Computed values

HSE run on GaB4P4Sb (I-4), neutral Sb vacancy, 40-atom cell, from the pure elements (remark: doubtful: it includes the strain energy of another functional's geometry) finished: defect formation enthalpy ΔH_f = 4.6 eV
SevenNet-l3i5 (machine-learned potential) run on CuIr2Zr (P4/mmm, #123), neutral interstitial C atom (C_i), 32-atom cell, chemical potentials of the pure elements finished: defect formation enthalpy ΔH_f = 0.7 eV
r2SCAN+SOC run on Ta2HfV2C5 (R3m, #160), neutral C vacancy (Vac_C) (next to 6 Ta), 40-atom cell, chemical potentials of the pure elements finished: defect formation enthalpy ΔH_f = 0.7 eV
r2SCAN+rVV10 run on WTaSe4 (P-6m2, #187), neutral interstitial F atom (F_i), 24-atom cell, chemical potentials of the pure elements finished: defect formation enthalpy ΔH_f = -1.4 eV
r²SCAN run on Cs5Nb2S4Br9 (Immm), neutral Nb interstitial, 40-atom cell, from the pure elements finished: defect formation enthalpy ΔH_f = -0.2 eV
GGA-PBEsol run on Zn8Pd4Y (C2/m, #12), neutral Zn vacancy (VZn) (site 1 of 4), 26-atom cell, chemical potentials of the pure elements finished: defect formation enthalpy ΔH_f = 1.1 eV
vdW-DF-cx run on Nb3Hf5CN7 (Pm, #6), neutral C self-interstitial (C_i), 32-atom cell, chemical potentials of the pure elements (remark: doubtful: it includes the strain energy of another functional's geometry) finished: defect formation enthalpy ΔH_f = 4.8 eV
HSE run on GaIn5P2Sb4 (Cm, #8), neutral interstitial Cu atom (Cu_i), 24-atom cell, chemical potentials of the pure elements (remark: doubtful: it includes the strain energy of another functional's geometry) finished: defect formation enthalpy ΔH_f = 1.4 eV
HSE run on barium aluminum tantalate (Fm-3m, #225), neutral O vacancy (VO), 40-atom cell, chemical potentials of the pure elements (remark: doubtful: it includes the strain energy of another functional's geometry) finished: defect formation enthalpy ΔH_f = 6.7 eV
r2SCAN+D3(BJ)+SOC run on Pt2YMg (Fm-3m, #225), neutral Pt vacancy (VPt), 32-atom cell, chemical potentials of the pure elements (remark: doubtful: it includes the strain energy of another functional's geometry) finished: defect formation enthalpy ΔH_f = 1.5 eV
HSE run on CaPdIn4 (P21/m), neutral In vacancy (next to 6 In), 24-atom cell, from the pure elements (remark: doubtful: it includes the strain energy of another functional's geometry) finished: defect formation enthalpy ΔH_f = 1.1 eV
r²SCAN run on La4SbSe2S (Imma, #74), neutral Sb on the S site (SbS), 32-atom cell, chemical potentials of the pure elements finished: defect formation enthalpy ΔH_f = 1.8 eV
optPBE-vdW run on V2Mo3 (R-3m), neutral Mo vacancy (next to 4 Mo and 4 V), 35-atom cell, Mo-rich (remark: doubtful: it includes the strain energy of another functional's geometry) finished: defect formation enthalpy ΔH_f = 3.5 eV
PET-OMat-S (machine-learned potential) run on BaCaIr2N2 (P-4m2), neutral Ba vacancy, 24-atom cell, from the pure elements finished: defect formation enthalpy ΔH_f = 3.6 eV
SCAN run on RhBi2 (P-1), neutral O interstitial, 24-atom cell, Bi-rich (remark: doubtful: it includes the strain energy of another functional's geometry) finished: defect formation enthalpy ΔH_f = -0.4 eV
rVV10 run on VMo3S3Te5 (P1, #1), neutral S self-interstitial (S_i), 24-atom cell, chemical potentials of the pure elements (remark: doubtful: the cells may differ in a second way, such as a distortion that only some of them made, so their differences needn't come from the stated change) finished: defect formation enthalpy ΔH_f = 0.5 eV
r²SCAN run on Zn4Hg3CdS8 (P3m1, #156), neutral S vacancy (VS) (site 6 of 8), 48-atom cell, chemical potentials of the pure elements finished: defect formation enthalpy ΔH_f = 3.8 eV
HSE run on SnSrNa2I6 (R3, #146), neutral Sr vacancy (VSr), 40-atom cell, chemical potentials of the pure elements (remark: doubtful: it includes the strain energy of another functional's geometry) finished: defect formation enthalpy ΔH_f = 6.5 eV
SOGGA run on Fe2Pt2PdNi3 (P4mm), neutral Fe vacancy (next to 4 Ni, 4 Pd and 4 Pt), 32-atom cell, from the pure elements (remark: doubtful: it includes the strain energy of another functional's geometry) finished: defect formation enthalpy ΔH_f = 1.6 eV
GGA-PBEsol run on SnHgCuAgTe4 (I-4, #82), neutral Sn vacancy (VSn), 32-atom cell, chemical potentials of the pure elements finished: defect formation enthalpy ΔH_f = 2.2 eV
r²SCAN run on Cd4SSe3 (C2/m, #12), neutral interstitial H atom (H_i), 32-atom cell, chemical potentials of the pure elements finished: defect formation enthalpy ΔH_f = 0.8 eV
DFT-LDA run on C15 Pt2Pu, neutral Pu vacancy (VPu), in the platinum-rich limit, using a cell of 24 atoms (remark: doubtful: it includes the strain energy of another functional's geometry) finished: defect formation enthalpy ΔH_f = 0.3 eV
GGA-PBEsol run on RuBa3N3 (P63/m, #176), neutral N vacancy (VN), 28-atom cell, chemical potentials of the pure elements finished: defect formation enthalpy ΔH_f = 1.7 eV
HSE run on Hg6BeTe7 (R3, #146), neutral Te vacancy (VTe) (site 1 of 3), 28-atom cell, chemical potentials of the pure elements (remark: doubtful: it includes the strain energy of another functional's geometry) finished: defect formation enthalpy ΔH_f = 1.3 eV